Formula & Symmetry & Case & Theory & Remark & Result \\
\hline
lithium metatantalate (LiTaO3) & R3c & cleavage along a (01-12) plane decorated with H interstitials, LiNbO3-type structure, 7.12 H per nm² or 2 per primitive cell of the plane, neutral cell, cut between atomic planes 1.03 Å apart, with Li outermost on one side and O on the other, with H on the relaxed surface after cleaving & r²SCAN & may depend on the slab's thickness; on a k-mesh that may miss the band edges & computed slab E_g (incl. surface states) 2.71 eV \\
bare In0.5Ga0.5As(110) & - & recoil ejection of As from the surface, kick along the outward normal to the As atom, which has 2 As-Ga and 1 As-In bonds to the surface and lies 0.18 Å below the highest atom, 1.46 nm² cell at 0 K & r²SCAN & on a coarse k-mesh that may miss the band edges & computed VBM–CBM gap of the slab before the recoil kick 1.65 eV \\